- trigonal TiBaTeO6 [#149]: r²SCAN (remark: without LO-TO splitting) highest phonon wavenumber at q = 0 (without LO–TO splitting) 693 1/cm
- orthorhombic WUB4 [#65]: r²SCAN (remark: without LO-TO splitting) highest phonon wavenumber at q = 0 (without LO–TO splitting) 859 1/cm